Within dielectric-dependent range-separated hybrid r²SCAN, N_S in free-standing monolayer 2H-WS₂ under 2% biaxial compressive strain (remark: such values missed their lab check) is found to have a trap level Et − Ev (0/-) of 1.24 eV, a trap depth Ec − Et (0/-) of 1.89 eV and a defect level ε(0/-1) with respect to the vacuum level of -5.12 eV.